Relaxed structures from a DFT study of these cases:
- an O vacancy with added 2 H near the interface of amorphous HfO2 on amorphous SiO2
- an O vacancy near the interface of amorphous HfO2 on amorphous SiO2

They can include metastable forms and reference structures, such as a clean host or a free molecule. Learned potentials proposed many of the starting structures, and made any amorphous part.

A periodic cell (H2Hf40O149Si35, charge +2), relaxed in r2SCAN:
226
Lattice="11 0 0 0 11 0 0 0 24.3671" pbc="T T T"
Si 8.02 2.354 0.232
O 7.045 3.674 0.177
Hf 8.051 7.381 0.172
Hf 3.32 10.765 0.205
O 1.229 3.257 0.598
O 0.832 8.689 0.658
O 7.035 1.229 0.948
Hf 4.356 7.612 0.872
O 9.339 2.772 1.133
Hf 10.619 4.598 1.137
O 1.63 0.264 1.325
O 6.262 8.076 1.303
O 8.761 5.733 1.351
Hf 10.827 10.371 1.433
O 9.012 8.661 1.534
Hf 7.264 10.067 1.541
O 3.499 9.3 1.831
O 3.973 0.903 1.879
O 9.023 0.129 2.067
Hf 2.218 2.096 2.113
O 0.601 5.875 2.35
O 3.389 6.716 2.423
O 4.138 3.361 2.513
Hf 5.657 1.948 2.643
O 5.835 10.827 2.944
O 7.382 2.962 2.973
Hf 7.878 4.928 2.994
O 0.166 1.344 3.065
O 0.195 9.126 3.098
Hf 9.255 1.862 3.185
Hf 1.582 7.594 3.208
O 9.773 4.125 3.264
O 1.483 3.458 3.435
O 5.948 5.512 3.427
O 7.584 9.272 3.465
Hf 3.714 10.457 3.46
Hf 3.988 5.109 3.571
Hf 9.329 8.351 3.582
O 2.543 0.998 3.971
O 8.25 6.657 4.1
Hf 0.342 4.943 4.371
O 2.824 8.721 4.379
O 8.275 0.599 4.535
O 10.879 7.076 4.549
O 5.49 1.698 4.639
O 2.167 5.975 4.588
Hf 6.64 10.277 4.93
Hf 1.099 1.928 5.083
O 4.629 10.282 5.238
O 9.991 2.372 5.255
O 3.934 3.953 5.288
O 7.498 4.439 5.35
Hf 6.59 6.34 5.397
O 4.519 6.354 5.436
O 6.137 8.305 5.438
O 9.342 9.044 5.591
O 1.311 3.858 5.847
Hf 4.125 8.399 6.019
O 10.136 5.226 6.112
O 0.317 0.229 6.189
Hf 9.246 0.342 6.28
Hf 4.536 2.309 6.258
Hf 9.964 7.264 6.428
Hf 8.871 3.66 6.496
Hf 2.786 5.203 6.497
H 2.835 10.723 6.513
O 2.562 1.71 6.565
O 7.279 10.69 6.843
O 7.984 6.753 6.928
O 2.744 9.888 7.009
O 8.34 1.87 7.198
O 0.613 8.083 7.231
O 3.216 7.057 7.426
O 4.785 0.751 7.642
O 5.957 3.001 7.6
O 3.447 3.756 7.944
O 1.265 5.461 7.943
O 4.984 8.947 7.86
Hf 0.735 10.045 7.86
O 0.108 2.879 8.111
O 5.704 5.838 8.136
Hf 6.715 1.101 8.286
O 9.844 10.663 8.29
Hf 1.96 2.328 8.47
O 8.742 4.27 8.496
Hf 7.731 6.149 8.841
O 1.92 0.352 8.887
Hf 1.722 7.242 8.885
Hf 3.925 10.455 8.936
O 9.776 6.586 8.974
Hf 10.81 4.6 9.132
Hf 5.084 4.103 9.222
Hf 4.795 7.454 9.162
O 3.042 8.678 9.456
H 3.623 1.704 9.619
O 0.461 8.825 9.613
O 8.278 1.496 9.678
O 6.839 7.721 9.685
O 6.089 10.578 9.68
O 3.46 6.046 9.904
O 5.931 2.392 10.096
Hf 9.432 0.006 10.25
O 6.804 4.855 10.208
O 1.463 3.542 10.254
O 0.864 6.119 10.46
Hf 7.967 3.253 10.595
O 8.897 9.079 10.643
O 9.91 3.783 10.847
Hf 10.351 7.615 10.827
O 10.914 0.899 11.005
Hf 6.876 9.284 11.028
O 4.036 3.822 11.062
O 4.927 8.368 11.111
O 3.839 10.753 11.178
Hf 4.315 1.839 11.465
Hf 2.51 5.117 11.489
Hf 0.324 2.649 11.821
O 8.944 6.494 11.812
O 7.817 10.975 11.882
Si 4.123 9.419 12.075
O 2.433 1.967 12.329
O 8.007 2.533 12.405
O 0.386 7.843 12.47
O 5.681 1.442 12.779
Si 7.278 1.173 12.897
O 0.988 4.361 12.945
O 7.249 8.119 12.88
O 3.379 5.974 13.036
O 2.965 8.821 12.992
O 5.425 9.759 13.069
Si 8.398 6.972 13.239
O 0.316 1.921 13.681
Si 1.857 1.495 13.82
Si 0.078 7.615 14.034
Si 6.181 8.657 14.043
O 1.996 10.93 13.991
O 7.669 5.861 14.143
O 9.619 4.205 14.247
O 9.462 7.781 14.16
O 5.268 7.391 14.327
O 7.677 0.792 14.404
Si 0.212 4.595 14.416
Si 4.257 6.094 14.381
Si 2.31 9.421 14.37
O 5.028 4.674 14.589
O 0.447 6.174 14.625
O 0.958 8.697 14.839
O 2.777 2.251 14.883
Si 8.374 4.778 15.144
O 7.056 9.364 15.187
O 3.403 9.358 15.553
O 7.187 3.815 15.713
Si 7.708 10.815 15.678
O 0.668 3.893 15.79
O 3.453 6.361 15.771
Si 5.574 3.961 15.959
O 4.905 2.512 16.266
O 9.199 10.845 16.32
Si 3.357 2.058 16.387
O 9.093 5.483 16.4
O 0.256 1.464 16.837
O 6.746 0.307 16.865
O 3.059 0.557 16.87
Si 0.842 2.977 17.113
Si 3.349 9.991 17.055
O 5.077 4.889 17.206
Si 4.214 6.275 17.215
O 2.446 2.965 17.371
O 5.333 7.43 17.408
Si 9.996 0.66 17.493
O 4.742 9.916 17.789
Si 8.911 5.746 17.982
O 2.361 9.114 17.98
Si 6.182 10.472 18.121
O 7.63 6.635 18.218
O 9.108 1.805 18.26
O 3.131 6.544 18.383
O 0.095 3.504 18.453
O 10.201 6.534 18.527
O 7.047 9.142 18.461
Si 6.457 7.63 18.561
O 10.425 10.616 18.655
O 8.647 4.354 18.753
Si 9.63 3.125 19.069
Si 2.595 7.929 19.08
O 6.075 0.42 19.396
O 1.201 7.632 19.767
Si 10.664 7.235 19.899
O 5.91 7.255 20.041
Si 9.901 10.208 20.141
O 9.842 8.597 20.237
O 3.615 8.415 20.26
O 8.44 10.813 20.444
Si 7.032 0.553 20.672
O 9.639 2.914 20.69
O 7.18 2.133 20.903
O 10.48 6.169 21.115
Si 4.727 7.576 21.102
O 10.896 10.86 21.247
Si 8.357 2.894 21.691
O 3.992 6.246 21.673
O 6.305 10.902 21.951
O 7.825 4.36 22.12
O 5.418 8.443 22.316
Si 0.394 0.323 22.699
O 0.947 1.864 22.655
O 5.211 4.205 22.748
Si 10.674 6.562 22.673
O 1.016 7.524 22.661
O 2.596 4.101 22.778
Si 3.88 5.135 22.868
Si 6.149 9.723 23.009
O 1.701 10.284 23.036
O 8.578 2.068 23.093
O 9.424 7.415 23.182
Si 6.682 4.631 23.251
Si 1.975 2.795 23.52
Si 1.584 8.67 23.606
O 10.836 5.311 23.702
O 6.722 6.158 23.709
O 3.189 8.616 23.846
O 7.518 9.357 23.818
O 10.421 0.001 23.928
O 3.103 1.778 24.089
O 3.894 5.937 24.267
O 5.266 10.288 24.267

A periodic cell (H2Hf40O149Si35, charge +1, net moment 1 μB), relaxed in r2SCAN:
226
Lattice="11 0 0 0 11 0 0 0 24.3671" pbc="T T T"
O 7.039 3.715 0.077
Hf 8.05 7.375 0.133
Si 7.985 2.391 0.185
Hf 3.345 10.769 0.232
O 1.208 3.283 0.562
O 0.885 8.73 0.666
O 7.014 1.284 0.943
Hf 4.356 7.608 0.89
O 9.3 2.816 1.085
Hf 10.605 4.608 1.145
O 6.264 8.028 1.204
O 1.673 0.287 1.292
O 9.069 8.74 1.378
Hf 10.839 10.442 1.417
O 8.718 5.875 1.514
Hf 7.262 10.101 1.451
O 4.027 0.909 1.876
O 3.507 9.32 1.873
O 9.001 0.158 1.976
Hf 2.275 2.13 2.044
O 0.653 5.887 2.272
O 4.163 3.399 2.517
O 3.438 6.729 2.461
Hf 5.661 1.975 2.712
O 0.143 1.375 2.917
O 7.371 3.038 2.993
O 0.178 9.172 3.041
O 5.853 10.799 2.976
Hf 9.217 1.888 3.097
O 9.806 4.136 3.229
Hf 7.896 5.003 3.203
Hf 1.604 7.66 3.165
O 7.529 9.097 3.245
O 1.501 3.468 3.38
Hf 9.328 8.271 3.367
Hf 3.763 10.48 3.508
Hf 4 5.123 3.647
O 5.97 5.512 3.64
O 2.556 1.02 3.906
Hf 0.38 5.002 4.306
O 8.159 0.585 4.353
O 8.355 6.66 4.353
O 10.91 7.12 4.38
O 2.777 8.777 4.414
O 5.312 1.728 4.645
O 2.18 6 4.579
Hf 6.731 10.022 4.831
Hf 1.103 1.964 4.947
O 9.979 2.304 5.158
O 3.826 3.896 5.288
O 9.181 9.111 5.29
O 4.716 10.183 5.287
O 6.112 8.122 5.39
O 7.614 4.412 5.468
O 4.457 6.242 5.588
O 0.291 0.154 5.683
Hf 6.523 6.193 5.741
O 1.238 3.86 5.799
O 10.167 5.304 6.008
Hf 9.205 0.347 6.057
Hf 4.062 8.294 6.083
Hf 9.788 7.306 6.175
Hf 4.411 2.303 6.316
Hf 9.082 3.62 6.548
O 2.419 1.641 6.603
Hf 2.705 5.148 6.568
H 4.807 10.869 6.648
O 7.275 10.653 6.699
O 8.373 1.835 7.14
O 8.039 6.816 7.071
O 0.397 8.068 7.113
Hf 0.852 10.094 7.244
O 2.766 9.637 7.298
O 4.821 0.489 7.441
O 3.068 7 7.414
O 5.867 2.819 7.64
O 5.052 8.697 7.817
O 9.835 10.405 7.779
O 3.405 3.666 7.933
O 0.007 2.993 8.006
O 1.207 5.464 8.01
O 5.846 5.74 8.034
Hf 6.811 0.969 8.232
Hf 1.775 2.258 8.466
O 8.816 4.247 8.463
O 1.04 0.423 8.775
Hf 1.582 7.378 8.758
Hf 7.775 6.026 8.944
Hf 4.038 10.113 9.004
Hf 5.091 4.021 9.268
Hf 10.8 4.62 9.253
O 9.781 6.482 9.268
Hf 4.889 7.39 9.37
H 3.431 1.296 9.496
O 6.159 10.462 9.53
O 8.425 1.133 9.632
O 0.371 8.935 9.588
O 3.075 8.386 9.676
O 6.926 7.582 9.826
Hf 10.103 10.757 9.762
O 3.825 5.734 9.93
O 5.92 2.17 10.093
O 1.39 3.499 10.249
O 6.873 4.596 10.179
O 1.039 6.225 10.485
Hf 7.978 2.893 10.596
O 9.036 9.268 10.686
O 9.835 3.688 10.897
Hf 10.379 7.655 10.921
O 3.959 3.586 11.01
Hf 7.017 9.346 10.98
O 10.791 0.902 11.151
O 3.913 10.579 11.231
O 5.101 8.293 11.364
Hf 4.276 1.653 11.451
Hf 2.587 5.062 11.453
Hf 0.288 2.606 11.894
O 8.946 6.635 11.918
O 7.252 10.913 12.132
Si 4.173 9.305 12.235
O 2.385 1.832 12.306
O 7.845 2.434 12.459
O 0.357 7.891 12.577
O 5.427 1.607 12.994
O 1.036 4.349 12.954
O 3.48 5.903 12.993
O 7.258 8.236 13
O 2.901 8.711 13.021
Si 6.999 1.187 13.079
Si 8.379 7.07 13.348
O 5.192 9.768 13.443
Si 1.867 1.426 13.834
O 0.342 1.918 13.768
O 1.978 10.862 14.037
Si 0.059 7.615 14.133
O 9.648 4.177 14.245
O 7.7 5.876 14.191
Si 6.151 8.683 14.167
O 9.457 7.808 14.314
Si 0.246 4.571 14.414
Si 4.317 6.044 14.368
O 5.343 7.32 14.401
Si 2.301 9.35 14.403
O 7.478 0.884 14.582
O 5.072 4.62 14.591
O 0.443 6.15 14.646
O 2.824 2.191 14.863
O 0.961 8.659 14.957
Si 8.412 4.766 15.147
O 7.035 9.375 15.331
O 3.399 9.288 15.583
O 7.23 3.808 15.739
O 3.465 6.294 15.741
O 0.708 3.88 15.795
Si 7.671 10.836 15.779
Si 5.612 3.921 15.961
O 4.959 2.464 16.265
O 9.214 10.883 16.292
Si 3.407 2.019 16.364
O 9.153 5.442 16.411
O 0.309 1.442 16.849
O 3.103 0.528 16.875
O 6.823 0.297 17.064
Si 0.899 2.957 17.106
Si 3.359 9.959 17.054
O 5.077 4.839 17.206
Si 4.209 6.224 17.192
O 2.504 2.939 17.348
O 5.333 7.368 17.427
Si 10.022 0.661 17.476
O 4.761 9.851 17.767
Si 8.953 5.729 17.982
O 2.348 9.118 17.991
O 7.642 6.58 18.204
Si 6.17 10.395 18.215
O 9.158 1.817 18.251
O 3.106 6.521 18.341
O 0.168 3.488 18.458
O 10.222 6.555 18.523
Si 6.455 7.544 18.583
O 7.026 9.062 18.557
O 10.41 10.598 18.639
O 8.722 4.353 18.788
Si 9.703 3.115 19.07
Si 2.603 7.91 19.052
O 5.983 0.296 19.519
O 1.231 7.618 19.789
Si 10.689 7.237 19.901
O 5.909 7.133 20.057
Si 9.904 10.206 20.132
O 3.657 8.407 20.196
O 9.87 8.597 20.246
O 8.431 10.784 20.448
Si 7.033 0.544 20.697
O 9.704 2.878 20.689
O 7.225 2.13 20.808
O 10.504 6.17 21.116
Si 4.734 7.576 21.08
O 10.914 10.875 21.216
Si 8.385 2.877 21.639
O 3.946 6.305 21.702
O 6.346 0.01 22.049
O 7.845 4.35 22.019
O 5.424 8.518 22.235
O 1.013 1.865 22.61
O 5.219 4.241 22.648
Si 0.438 0.33 22.663
Si 10.67 6.585 22.672
O 1.039 7.511 22.69
O 2.606 4.127 22.773
Si 3.892 5.157 22.86
Si 6.153 9.748 23
O 1.739 10.284 23.004
O 8.553 2.062 23.055
Si 6.702 4.649 23.139
O 9.433 7.47 23.142
Si 1.985 2.819 23.508
O 6.781 6.182 23.557
Si 1.613 8.681 23.606
O 10.755 5.332 23.709
O 7.527 9.358 23.774
O 10.464 0.038 23.891
O 3.22 8.627 23.856
O 3.115 1.831 24.138
O 3.949 5.923 24.279
O 5.302 10.278 24.3

A periodic cell (H2Hf40O149Si35), relaxed in r2SCAN:
226
Lattice="11 0 0 0 11 0 0 0 24.3671" pbc="T T T"
O 7.029 3.667 0.075
Si 7.992 2.354 0.184
Hf 8.045 7.348 0.172
Hf 3.346 10.779 0.22
O 1.205 3.264 0.568
O 0.857 8.747 0.681
O 7.035 1.246 0.948
Hf 4.346 7.615 0.885
O 9.31 2.781 1.076
Hf 10.591 4.6 1.155
O 6.259 8.024 1.239
O 1.684 0.298 1.294
O 8.715 5.787 1.472
O 9.022 8.682 1.465
Hf 7.264 10.081 1.508
Hf 10.857 10.47 1.467
O 4.033 0.922 1.857
O 3.521 9.325 1.855
O 9.002 0.128 2.051
Hf 2.284 2.141 2.063
O 0.628 5.895 2.287
O 3.438 6.728 2.446
O 4.167 3.4 2.521
Hf 5.671 1.973 2.716
O 0.142 1.362 2.919
O 7.386 3.032 2.985
O 5.867 10.831 2.97
Hf 9.228 1.883 3.143
O 0.196 9.189 3.069
O 9.816 4.117 3.243
Hf 7.91 4.994 3.208
Hf 1.613 7.66 3.184
O 1.5 3.473 3.377
O 7.531 9.163 3.36
Hf 9.335 8.347 3.483
Hf 3.766 10.48 3.499
O 5.989 5.533 3.612
Hf 4.021 5.128 3.651
O 2.568 1.036 3.903
Hf 0.387 5.017 4.321
O 8.371 6.686 4.333
O 8.195 0.622 4.449
O 10.938 7.149 4.444
O 2.817 8.759 4.387
O 2.201 6.014 4.569
O 5.371 1.728 4.659
Hf 6.712 10.126 4.923
Hf 1.134 1.992 4.984
O 10.001 2.323 5.211
O 4.716 10.195 5.238
O 3.888 3.914 5.303
O 7.622 4.435 5.442
O 9.248 9.132 5.432
O 4.488 6.295 5.548
O 6.186 8.184 5.485
O 0.319 0.168 5.702
Hf 6.556 6.232 5.719
O 1.282 3.909 5.779
O 10.164 5.306 6.006
Hf 4.132 8.351 6.078
Hf 9.237 0.401 6.177
Hf 4.446 2.263 6.345
Hf 9.849 7.307 6.263
O 2.43 1.702 6.579
Hf 9.062 3.644 6.566
Hf 2.766 5.176 6.557
O 7.346 10.661 6.81
O 8.055 6.814 7.069
O 8.324 1.893 7.192
O 0.398 8.216 7.178
O 2.793 9.523 7.155
Hf 0.94 10.212 7.309
O 3.235 6.978 7.514
O 4.785 0.65 7.62
O 5.879 2.916 7.673
O 3.396 3.723 7.949
O 1.19 5.621 7.874
O 5.054 8.81 7.881
O 0.097 3.061 7.961
O 10.129 10.879 8.004
O 5.856 5.79 8.052
Hf 6.733 1.006 8.296
O 8.851 4.313 8.464
Hf 1.859 2.291 8.553
O 1.983 0.254 8.735
Hf 1.636 7.482 8.715
Hf 3.898 10.315 8.848
Hf 7.785 6.073 8.969
Hf 10.873 4.698 9.155
O 9.818 6.585 9.151
Hf 5.069 4.029 9.323
Hf 4.866 7.383 9.282
O 3.127 8.497 9.636
O 6.091 10.476 9.575
O 8.383 1.163 9.725
H 3.512 1.811 9.658
O 0.394 9.083 9.67
O 6.884 7.629 9.799
H 0.548 1.555 9.915
O 3.868 5.762 9.947
Hf 10.035 10.899 10.06
O 5.921 2.231 10.166
O 1.501 3.707 10.173
O 6.879 4.634 10.179
O 1.069 6.324 10.363
Hf 8 2.958 10.63
O 8.988 9.279 10.672
O 9.912 3.672 10.805
Hf 10.393 7.691 10.843
Hf 6.971 9.386 10.991
O 3.919 10.723 11.14
O 3.987 3.714 11.232
O 5.029 8.395 11.242
Hf 4.28 1.765 11.545
Hf 2.558 5.172 11.497
O 10.414 0.83 11.713
Hf 0.39 2.554 11.651
O 8.891 6.619 11.746
Si 4.12 9.428 12.13
O 7.309 10.927 12.173
O 2.328 1.701 12.353
O 7.8 2.512 12.476
O 0.408 7.668 12.498
O 1.041 4.329 12.743
O 7.226 8.174 12.935
O 2.773 9.007 12.897
Si 7.044 1.215 13.102
O 5.457 1.582 13.068
O 3.412 6.063 13.067
Si 8.357 6.987 13.214
O 5.191 9.749 13.348
O 0.39 2.347 13.826
Si 1.728 1.425 13.88
O 7.675 5.785 14.042
Si 0.082 7.341 14.043
Si 6.163 8.697 14.109
O 1.367 10.879 14.079
O 9.48 7.652 14.174
O 9.572 4.036 14.261
Si 0.227 4.211 14.306
Si 2.065 9.442 14.308
Si 4.278 6.12 14.426
O 0.393 5.862 14.522
O 5.343 7.37 14.474
O 7.574 0.941 14.6
O 4.99 4.663 14.613
O 2.827 1.924 14.922
O 0.971 8.411 14.867
Si 8.382 4.75 15.093
O 7.098 9.414 15.222
O 3.209 9.565 15.436
O 7.183 3.833 15.722
Si 7.781 10.832 15.735
O 3.465 6.362 15.825
O 0.667 3.834 15.85
Si 5.574 3.918 15.944
O 4.966 2.436 16.222
O 9.337 10.835 16.227
O 9.061 5.53 16.343
Si 3.434 1.963 16.426
O 0.404 1.379 16.877
Si 3.407 9.971 16.98
O 7.013 0.242 17.089
O 3.189 0.551 17.15
Si 0.934 2.923 17.136
O 5.03 4.774 17.228
O 2.546 2.969 17.33
Si 4.191 6.169 17.269
O 4.934 9.77 17.353
Si 10.092 0.603 17.455
O 5.332 7.273 17.566
Si 8.975 5.709 17.938
O 2.51 9.049 17.948
Si 6.209 10.317 18.118
O 9.208 1.759 18.203
O 7.68 6.525 18.331
O 3.085 6.438 18.425
O 0.226 3.398 18.523
O 10.26 6.512 18.5
O 7.011 8.994 18.595
O 10.441 10.545 18.638
O 8.776 4.29 18.673
Si 6.476 7.471 18.683
Si 9.721 3.054 19.044
Si 2.639 7.878 19.066
O 5.904 0.201 19.426
O 1.221 7.694 19.758
Si 10.696 7.226 19.879
Si 9.872 10.174 20.116
O 5.95 7.086 20.17
O 3.699 8.377 20.207
O 9.834 8.562 20.226
O 8.383 10.754 20.346
Si 6.961 0.464 20.614
O 9.622 2.828 20.66
O 7.144 2.05 20.778
O 10.531 6.17 21.107
Si 4.733 7.533 21.137
O 10.823 10.852 21.248
Si 8.303 2.812 21.61
O 3.901 6.269 21.706
O 7.766 4.287 21.989
O 6.311 10.889 21.967
O 5.398 8.441 22.329
O 0.956 1.856 22.614
Si 0.381 0.32 22.684
O 5.179 4.22 22.685
Si 10.662 6.573 22.675
O 1.012 7.524 22.702
O 2.565 4.112 22.77
Si 3.851 5.136 22.88
O 8.508 2.017 23.031
Si 6.154 9.706 23.019
O 1.693 10.285 23.001
Si 6.674 4.614 23.155
O 9.406 7.431 23.151
Si 1.953 2.797 23.505
O 6.778 6.141 23.589
Si 1.58 8.694 23.622
O 10.768 5.317 23.706
O 7.527 9.34 23.8
O 10.431 0.04 23.934
O 3.188 8.638 23.856
O 3.106 1.81 24.083
O 3.91 5.924 24.282
O 5.296 10.283 24.287

A periodic cell (H2Hf40O149Si35, charge -2), relaxed in r2SCAN:
226
Lattice="11 0 0 0 11 0 0 0 24.3671" pbc="T T T"
O 7.032 3.68 0.057
Si 7.973 2.35 0.18
Hf 8.029 7.323 0.18
Hf 3.32 10.789 0.195
O 1.235 3.22 0.565
O 0.793 8.742 0.612
O 6.982 1.247 0.895
Hf 4.305 7.618 0.888
O 9.293 2.771 1.06
O 1.628 0.29 1.192
Hf 10.571 4.586 1.171
O 6.227 7.991 1.199
O 9.006 8.693 1.415
Hf 10.798 10.447 1.435
O 8.71 5.784 1.477
Hf 7.234 10.085 1.48
O 3.48 9.313 1.848
O 3.947 0.923 1.856
O 8.947 0.136 2.002
Hf 2.158 2.073 2.133
O 0.629 5.851 2.287
O 3.421 6.717 2.442
O 4.118 3.395 2.529
Hf 5.614 1.974 2.709
O 0.109 1.285 2.827
O 5.824 10.823 2.93
O 7.364 2.982 2.977
O 0.172 9.154 3.019
Hf 9.218 1.862 3.166
O 9.807 4.099 3.221
Hf 1.598 7.633 3.218
Hf 7.899 4.952 3.267
O 7.497 9.138 3.297
O 1.417 3.399 3.427
Hf 9.299 8.294 3.44
Hf 3.724 10.454 3.507
O 5.978 5.487 3.62
Hf 4.014 5.12 3.667
O 2.478 0.962 3.936
O 8.337 6.673 4.296
O 8.207 0.577 4.431
Hf 0.373 4.983 4.364
O 10.918 7.13 4.422
O 2.789 8.748 4.399
O 5.314 1.706 4.632
O 2.183 5.993 4.566
Hf 6.679 10.103 4.878
Hf 1.136 1.952 5.117
O 10.039 2.337 5.159
O 4.683 10.179 5.227
O 3.89 3.893 5.29
O 9.217 9.11 5.322
O 7.691 4.437 5.452
O 4.477 6.296 5.544
O 6.165 8.165 5.454
O 1.32 3.905 5.802
Hf 6.571 6.217 5.765
O 0.305 0.191 5.899
O 10.173 5.34 6.034
Hf 4.12 8.36 6.124
Hf 9.234 0.252 6.189
Hf 9.896 7.372 6.273
Hf 4.46 2.258 6.374
O 2.463 1.666 6.648
Hf 9.172 3.59 6.641
Hf 2.803 5.152 6.594
O 7.241 10.668 6.733
O 8.086 6.867 7.058
O 0.469 8.183 7.139
O 8.409 1.818 7.18
O 2.702 9.486 7.311
O 4.829 0.614 7.558
O 5.942 2.903 7.635
O 3.342 6.952 7.56
Hf 0.875 10.298 7.629
O 5.08 8.832 7.85
O 0.03 3.228 7.855
O 3.481 3.73 7.935
O 1.259 5.658 7.889
O 9.7 10.215 7.87
O 5.923 5.798 7.985
Hf 6.745 0.996 8.25
O 8.795 4.297 8.518
Hf 1.88 2.151 8.642
O 0.273 0.929 8.723
Hf 1.716 7.533 8.65
Hf 7.821 6.108 8.943
Hf 3.878 10.382 8.876
Hf 10.897 4.712 9.132
O 9.843 6.598 9.16
Hf 5.125 4.046 9.293
Hf 4.899 7.434 9.279
H 3.647 1.47 9.471
O 0.486 9.123 9.586
O 6.148 10.508 9.603
O 8.347 1.244 9.689
O 3.202 8.513 9.687
O 6.91 7.647 9.793
Hf 9.909 10.946 9.859
O 3.97 5.78 9.96
O 5.951 2.284 10.14
O 1.49 3.751 10.107
O 6.892 4.707 10.206
H 1.766 1.458 10.435
O 1.154 6.403 10.365
Hf 8.059 3.043 10.592
O 9.021 9.249 10.665
O 10.005 3.613 10.787
Hf 10.464 7.751 10.805
Hf 7.018 9.385 10.982
O 3.918 3.648 11.081
O 3.919 10.684 11.188
O 5.093 8.386 11.297
Hf 2.584 5.194 11.419
O 10.584 0.841 11.466
Hf 4.284 1.718 11.453
Hf 0.584 2.503 11.608
O 9 6.63 11.767
Si 4.162 9.406 12.169
O 7.386 10.913 12.189
O 7.846 2.52 12.439
O 0.418 7.777 12.51
O 2.499 1.755 12.557
O 1.12 4.328 12.729
O 7.281 8.165 12.946
Si 7.07 1.234 13.047
O 5.484 1.585 12.972
O 3.477 6.054 13.015
O 2.829 8.985 12.969
Si 8.425 6.992 13.213
O 5.23 9.749 13.393
O 0.431 2.352 13.819
Si 1.763 1.427 13.969
O 7.729 5.781 14.032
Si 0.114 7.363 14.035
Si 6.216 8.688 14.109
O 1.337 10.879 14.068
O 9.513 7.657 14.216
O 9.613 4.013 14.267
Si 0.275 4.2 14.257
Si 2.067 9.463 14.33
Si 4.311 6.118 14.384
O 0.411 5.864 14.466
O 5.392 7.357 14.485
O 7.531 0.971 14.586
O 5.005 4.652 14.606
O 1.013 8.396 14.905
O 2.777 1.851 15.118
Si 8.419 4.734 15.075
O 7.149 9.416 15.225
O 3.172 9.694 15.482
O 7.198 3.841 15.72
Si 7.795 10.859 15.702
O 0.738 3.857 15.822
O 3.47 6.368 15.774
Si 5.589 3.929 15.944
O 9.362 10.901 16.173
O 4.967 2.463 16.293
O 9.104 5.49 16.342
Si 3.445 1.981 16.572
O 0.418 1.421 16.903
Si 3.421 10.021 17.029
O 7.064 0.238 17.091
Si 0.941 2.975 17.136
O 5.046 4.817 17.212
Si 4.165 6.186 17.23
O 4.968 9.79 17.294
O 3.245 0.588 17.354
Si 10.088 0.641 17.432
O 2.543 3.013 17.435
O 5.262 7.317 17.58
Si 8.945 5.712 17.921
O 2.532 9.06 17.966
Si 6.227 10.32 18.096
O 9.197 1.794 18.178
O 7.621 6.527 18.215
O 3.033 6.422 18.371
O 0.179 3.471 18.491
O 10.204 6.535 18.505
O 6.996 8.988 18.603
O 10.404 10.558 18.603
O 8.723 4.316 18.697
Si 6.444 7.469 18.662
Si 9.691 3.086 19.033
Si 2.626 7.857 19.05
O 5.892 0.205 19.398
O 1.202 7.683 19.731
Si 10.673 7.231 19.883
Si 9.854 10.191 20.093
O 5.954 7.052 20.151
O 3.696 8.329 20.186
O 9.831 8.58 20.219
O 8.359 10.753 20.32
Si 6.937 0.457 20.603
O 9.601 2.829 20.642
O 7.126 2.042 20.764
O 10.506 6.166 21.098
Si 4.732 7.495 21.125
O 10.803 10.89 21.203
Si 8.283 2.806 21.6
O 3.898 6.229 21.678
O 6.28 10.866 21.941
O 7.74 4.282 21.956
O 5.38 8.425 22.297
O 0.913 1.859 22.606
Si 0.353 0.318 22.663
O 5.166 4.202 22.683
Si 10.651 6.553 22.679
O 1.004 7.503 22.663
O 2.551 4.095 22.761
Si 3.835 5.115 22.876
O 1.657 10.27 22.937
O 8.486 2.016 23.015
Si 6.131 9.684 23.006
Si 6.663 4.612 23.139
O 9.39 7.406 23.146
Si 1.961 2.758 23.491
O 6.767 6.145 23.538
Si 1.552 8.692 23.581
O 10.765 5.296 23.7
O 3.158 8.638 23.833
O 7.508 9.319 23.767
O 10.381 0.017 23.885
O 3.142 1.733 23.91
O 3.889 5.928 24.259
O 5.274 10.255 24.27
